First-principles data

[harmonic transition-state theory on r2SCAN+rVV10//rev-vdW-DF2] the reaction Ru(C6H6)(chd)* + O* → Ru(C6H6)* + cyclo[CH(O)CH2CH2CHCHCH]* on Ru(10-11), chd: 1,3-cyclohexadiene (remark: the same calculation in rev-vdW-DF2 missed its lab check on barriers; an adsorbate's ring lies on the surface, and has nearly left its metal; the path may rise further; only an estimate, as no saddle converged): log10 kb (s⁻¹ per site, unit coverages) at 300 °C = -19.1